First-principles data

* dissociation of adsorbed CCHCH(C)O into adsorbed CCHCHC and O on Ir(211): rev-vdW-DF2 (remark: not checked against measurements) ΔE_rxn (species adsorbed separately) -1.03 eV
* AlH(CH3)* dissociation into AlH* and CH3* on the Al-terminated θ-CuAl2(001) surface: optB88-vdW//rev-vdW-DF2 (remark: this method puts whole depositions too far uphill) ΔE_rxn (species adsorbed separately) 0.20 eV
* amorphous SiO2 with 4.1 OH per 100 Å² of surface, reaction [CH3O3S]* + Ru(EtCp)2 → EtCp* + [CH3O3S]Ru(EtCp) (Ru(EtCp)2 = bis(ethylcyclopentadienyl)ruthenium) at a full inhibitor layer of methanesulfonic acid (bound by MeSO3H + OH* → CH3SO3* + H2O; 3.4 per nm²), less one molecule per cell,, surface cell area 1.45 nm²: optB88-vdW//r2SCAN+rVV10 (remark: not checked against measurements; one patch of a glass that a learned potential made; the slab has a lower form) final-state energy with products adsorbed, relative to reactants at infinite separation 1.65 eV, reaction energy from the separated reactants to the separated products 2.53 eV
* reaction Ni(acac)* → Ni* + acac* on Al/Ni-terminated NiAl(110) precovered with 12.8 Al per nm², 0.94 nm² cell, acac: acetylacetonate: optB88-vdW//rev-vdW-DF2 (remark: this method puts whole depositions too far uphill; an adsorbed state may be short-lived; the surface itself rearranges) ΔE_rxn (species adsorbed separately) -0.97 eV
* elementary step Al(CH3CH(CH2)CH3)3Cl* → Al(CH3CH(CH2)CH3)2Cl* + CH3CH(CH2)CH3* over the Al–Co-terminated (110) surface of CoAl: RPBE//rev-vdW-DF2 (remark: this method puts whole depositions too far uphill) ΔE_rxn (species adsorbed separately) -0.99 eV
* conversion of surface-bound cyclo[C(C(CH2)2)CH(O)CHC(CH)CHCH] to cyclo[C(C(CH2)2)CH(O)CHC(C)CHCH] by O adatoms, with OH* as co-product, on Ru(0001): optB88-vdW//rev-vdW-DF2 (remark: not checked against measurements) ΔE_rxn (species adsorbed separately) 0.48 eV
* dissociation step *CH3CC → *CH3C + *C on the (111) facet of Rh: optB88-vdW//rev-vdW-DF2 (remark: not checked against measurements) ΔE_rxn (species adsorbed separately) -0.57 eV
* loss of one H atom from adsorbed Ti(NH)F to the N/Ti-terminated TiN(100) surface, leaving TiNF* and H*: rev-vdW-DF2 (remark: this method puts whole depositions too far uphill) ΔE_rxn (species adsorbed separately) 1.06 eV
* Br–H bond cleavage in adsorbed HBr, leaving Br* and H*, on tetragonal MoSi2(112) with Si termination: rev-vdW-DF2 (remark: not checked against measurements) ΔE_rxn (species adsorbed separately) -1.78 eV
* Si(110) surface with each topmost Si atom bonded to one H atom, etch step (*Si)SiF3 + HF(g) + NH3(g) → *SiH + NH3(g) + SiF4(g) (HF breaking the last Si-Si back bond, with NH3 as the proton's relay; once the site has reacted with 2 HF), cell area 1.25 nm²: RPBE//r2SCAN+rVV10 (remark: not checked against measurements; may include the relief of strain in an etched pit) reaction energy from separated reactants to separated products -3.29 eV, energy of the adsorbed products relative to the separated reactants -3.07 eV, energy required to desorb both gaseous products -0.22 eV
* elementary step NH3* + * → NH2* + H* on RuAl(100) with Al termination: rev-vdW-DF2 (remark: not checked against measurements) ΔE_rxn (species adsorbed separately) -0.37 eV
* H-passivated Si(001)-2×1, except at the reaction site, with a single Sb atom in the closest non-bonded top-layer site of the same type, reaction Cl* + H* → HCl(g) (recombinative desorption) at neighbouring atoms of two dimers in one row (Si-Cl and Si-H), no H on Sb, 2.36 nm² surface cell: r2SCAN+rVV10 (remark: not checked against measurements) net reaction energy to the desorbed, separated products 3.17 eV, E_rxn, adsorbed final state, no desorption 2.99 eV, desorption energy of the gaseous product 0.18 eV
* amorphous HfO2 with 6.7 OH per 100 Å² of surface, reaction O-H* + APTES → O-Si(OEt)2(C3H8N)* + EtOH (APTES = (3-aminopropyl)triethoxysilane), surface cell area 1.19 nm²: ωB97M-V//r2SCAN+rVV10 (remark: not checked against measurements; one patch of a glass that a learned potential made) final-state energy with products adsorbed, relative to reactants at infinite separation -2.37 eV, reaction energy from the separated reactants to the separated products -1.70 eV, desorption energy of the gaseous by-product 0.68 eV
* bare Cu(111) slab, reaction C2H3O2* + H2 → AcOH + H* at a full inhibitor layer of acetic acid (bound by AcOH → C2H3O2* + ½ H2; 6.7 per nm²), surface cell area 1.48 nm²: optB88-vdW//r2SCAN+rVV10 (remark: r2SCAN+rVV10 missed its lab check on layers' densities and losses) overall reaction energy, separated reactants to separated products (annealed surface) 0.72 eV
* reaction Mo(N(CH3)2)3(NH2)* → Mo(N(CH3)2)3* + NH2* on Mo/N-terminated β-Mo2N(001): optB88-vdW//rev-vdW-DF2 (remark: this method puts whole depositions too far uphill) ΔE_rxn (species adsorbed separately) -0.38 eV
* scission of surface-bound MoO(CH2CHCH2) into surface-bound MoO and CH2CHCH2 on Mo(110) predosed with O to 10.7 atoms/nm², supercell area of 1.12 nm²: rev-vdW-DF2 (remark: this method puts whole depositions too far uphill; the layer rearranges into a higher form than its reference, and a lower one may exist; an adsorbed state may be short-lived; the layer has a lower arrangement that the search missed) ΔE_rxn (species adsorbed separately) 0.35 eV
* Ir(C2H4)* → Ir* + C2H4* on the Si-terminated IrSi(011) surface (b < a < c): rev-vdW-DF2 (remark: this method puts whole depositions too far uphill) ΔE_rxn (species adsorbed separately) 0.64 eV
* OH- and NH-terminated β-Si3N4(0001) (6.0 OH/nm², 6.0 NH/nm²), reaction [C4H12NSi]* + Ru(tmm)(CO)3 → [C4H12NSi]Ru(tmm)(CO)2* + CO (Ru(tmm)(CO)3 = tricarbonyl(trimethylenemethane)ruthenium) at a full inhibitor layer of bis(dimethylamino)dimethylsilane (bound by SiMe2(NMe2)2 + H* → SiC4H12N* + C2H7N; 2.0 per nm²), surface cell area 1.50 nm²: optB88-vdW//r2SCAN+rVV10 (remark: not checked against measurements; the slab has a lower form) final-state energy with products adsorbed, relative to reactants at infinite separation 0.59 eV, reaction energy from the separated reactants to the separated products 0.76 eV
* reaction Ta(CH3)2* + H* → Ta(CH3)* + CH4* on Al-terminated Al3Ta(110): RPBE//rev-vdW-DF2 (remark: this method puts whole depositions too far uphill) ΔE_rxn (species adsorbed separately) -0.20 eV
* H-containing amorphous SiBCN (8 at.% H, simulated as Si28B24N54C8H10), reaction Si-C + HF → Si-F + H-C of one molecule with one Si-C bond, single typical site, bond length 2.01 Å, target Si coordination: 2 N and 2 C, leaving C coordination: 4 Si, angles to the bond at C: 91°, 115°, 117°: r2SCAN on r2SCAN+rVV10 geometries (remark: the same calculation in r2SCAN+rVV10 missed its lab check on reaction energies; the glass is a bond-switching model; this glass's gap and easiest reactions may be those of defects; the molecule splits at another bond first) reaction energy relative to the gas-phase molecule and the pristine glass (negative = exothermic) 0.45 eV
* clean Si0.5Ge0.5(001)-2×1, strained to the lattice of Si (−2.0%), reaction Ge (adatom) + Si (top layer) → Ge (top layer) + Si (adatom) (an adatom's exchange into the top layer), 2.36 nm² cell: r2SCAN+rVV10 (remark: not checked against measurements; one random arrangement of the alloy) reaction energy ΔE 0.28 eV
* dissociation of adsorbed cyclo[CH(SiI2)CHCHCHCH] into adsorbed Cp and adsorbed SiI2 on Si-terminated C54-TiSi2(111): optB88-vdW//rev-vdW-DF2 (remark: not checked against measurements; the surface itself rearranges) ΔE_rxn (species adsorbed separately) -0.18 eV
* Cu2O(100) with bridging OH at an areal density of 5.6/nm², standing in for copper's native oxide, reaction Ru(EtCp)2 → C14H17Ru* + H* (by C-H scission, and then H2O leaves to the gas, taking the surface's OH with it; Ru(EtCp)2 = bis(ethylcyclopentadienyl)ruthenium), surface cell area 1.43 nm²: r2SCAN+rVV10 (remark: not checked against measurements) annealed-surface reaction energy, separated reactants to adsorbed products -1.06 eV, overall reaction energy, separated reactants to separated products (annealed surface) -0.49 eV, desorption energy of the gaseous by-product 0.57 eV
* elementary step SiFN(CH3)2* + * → SiN(CH3)2* + F* on CoSi2(111) with Si termination: optB88-vdW//rev-vdW-DF2 (remark: not checked against measurements) ΔE_rxn (species adsorbed separately) 0.51 eV
* amorphous HfAl2O5, reaction Al-O + HF → Al-F + H-O of one molecule with one Al-O bond, mean over 3 typical bonds: r2SCAN+rVV10 (remark: this method missed its lab check on reaction energies; a learned potential made the glass; the search is unsure in glasses with a metal; many such bonds gave no path; at some sites the attacked bond doesn't fully break) reaction energy relative to the gas-phase molecule and the pristine glass (negative = exothermic) -0.35 eV
* amorphous WO3 with 4.1 OH per nm² (a model of tungsten's native oxide), reaction SiMe3(NMe2) → SiC5H15N(H)* (in which the surface's O-H bond parts, with what it took from the surface in brackets; SiMe3(NMe2) = (dimethylamino)trimethylsilane), 1.46 nm² cell: optB88-vdW//r2SCAN+rVV10 (remark: not checked against measurements; one patch of a glass that a learned potential made) final-state energy with products adsorbed, relative to reactants at infinite separation -1.81 eV
* the reaction CH3C(CH2)CH3* → CH3C(CH2)CH2* + H* on Si-terminated Mo3Si(110): rev-vdW-DF2 (remark: not checked against measurements) ΔE_rxn (species adsorbed separately) -0.01 eV
* (110) surface of tungsten carrying 8.0 F per nm² on the terrace, etch step *WOF + *F → WOF2(g) (the W is an adatom, and takes F from the terrace), 1.13 nm² supercell: RPBE//r2SCAN+rVV10 (remark: not checked against measurements; other bonds change too; the product is barely a minimum) energy of reaction to the adsorbed products, desorption energy not included 0.91 eV
* the reaction CH3NH* → CH3N* + H* on Si-terminated MnP-type RhSi(011) (axes b < a < c): r2SCAN+rVV10//rev-vdW-DF2 (remark: not checked against measurements) ΔE_rxn (species adsorbed separately) 1.19 eV
* surface reaction SiBr2CH3* → CH3* + SiBr2* on the Si termination of TiSi(210) indexed with b < c < a: optB88-vdW//rev-vdW-DF2 (remark: not checked against measurements) ΔE_rxn (species adsorbed separately) 0.69 eV